Computed values

compound	case	functional	CN_eff(Y)	mean bond length around Y [Å]	CN_eff(Hf)	mean bond length around Hf [Å]	CN_eff(O)	mean bond length around O [Å]
polar orthorhombic (Pca21) HfO₂ with Y on 6.25% of the cation sites and compensating vacancies on 1.56% of the O sites	epitaxially strained to the (001) plane of the polar phase at +2% biaxial strain, in its own lowest-energy orientation, single Hf₃₀Y₂O₆₃ SQS	r2SCAN+rVV10	6.3	2.268	6.6	2.136	3.3	2.141